Computed values

DFT-PBEsol predicts that TiGaSi [Cmcm, No. 63] (at 12 GPa) has a lowest zone-centre optic mode frequency (negative when imaginary) of 130.5 cm⁻¹.
DFT-r2SCAN predicts that Cu2CdSnSeTe3 [Cm, No. 8] (ε_[010] = +1.5%, uniaxial) has a lowest zone-centre optic mode frequency (negative when imaginary) of 45.09 cm⁻¹.